PBEsol run on Pb8TeSSe6 (#10) (remark: doubtful: it relaxed to a cell whose proportions differ from the given one's by over 8%) finished: formation energy referenced to the R-3m phases of Pb4SSe3 and Pb4TeSe3 = 7.744 meV/atom